DFT results

- CuAgCdGeS2Te2 (space group #1): HSE06 average distance between Ag and its 2 nearest neighbours 2.550 Å